First-principles data

Crystal; Space group; Case; Functional; Remark; Maximum zone-center phonon frequency (no LO-TO splitting) [cm-1]
K2PtS2; No. 36; at 4 GPa; PBEsol; without LO-TO splitting; 373
CMgScZr2; No. 123; -; PBEsol; without LO-TO splitting; 538